GdMg11FeSi11O36 (Pm)
functional: HSEsol
density: 4.58 g/cm³
energy above competing phases: 221 meV/atom

orthorhombic TbNiGe (#62)
functional: r²SCAN
energy of formation: -0.84 eV per atom

hexagonal K<sub>2</sub>Sc<sub>6</sub>Te<sub>9</sub> (#193)
functional: r²SCAN+rVV10
surface energy of the lowest termination of the easiest face: 0.29 J/m²
work function of the lowest termination of the easiest face: 2.54 eV

hexagonal LuNi<sub>5</sub> (#191)
functional: r²SCAN
bulk modulus: 173 GPa